Calculated properties

SiO2 film on the Si(001) substrate in model 3, Si atom (bonded to 2 O at 1.64 to 1.65 Å and 2 Si at 2.32 to 2.35 Å; 0.6 Å from the defect's centre; 0.9 Å into the Si from the interface) at a regular Si-Si bond with added F (charge 0; spin moment 1 μB; 0.5 Å into the Si from the interface) in a stack; HSE06 ΔSCF (remark: atoms' shifts narrowly missed their lab check; one small model of the interface; the mean of any spin-split line; the passivant doesn't stay bonded at the defect; the named bond stays whole, and another breaks; the frozen core made Si's shifts 12% too large in test molecules); Si 2p CLS vs. the average BE inside defect-free Si: 1.80 eV
slab model of the tetragonal HfO2 (100) surface (P42/nmc, free-standing, 8 cation layers), planes indexed in a 3.6 Å × 3.6 Å × 5.2 Å cell, peroxide-type O adatom coverage of 3 per 37 Å² cell on each face; r²SCAN+rVV10 (remark: not checked against measurements; it may have no barrier to the lower form; only metastable); surface energy γ (mean of both faces, relative to the crystal and free O2 at 0 K): 2.4 J/m2; relative energy ΔE taking the bulk m-phase (P21/c) and isolated O2 at 0 K as zero: 826.8 meV per cation; ΔE above the lowest-energy configuration found for the same film: 83 meV per cation; abs(E_vac(top face) − E_vac(bottom face)): 0.40 eV